Simulation summary

## trigonal Cd$_4$S$_3$Te (P3m1, trigonal), -2.4% biaxial strain in the (0001) plane
PET-MAD-S 1.6 (machine-learned potential) results
remark: without LO-TO splitting
maximum zone-center phonon frequency (no LO-TO splitting): 301 cm-1

## orthorhombic Zr$_2$N$_2$ClBr (Pmm2, orthorhombic), on the lattice of Ti2N2ClBr
PBE+D3(BJ) results
remark: without LO-TO splitting
maximum zone-center phonon frequency (no LO-TO splitting): 775 cm-1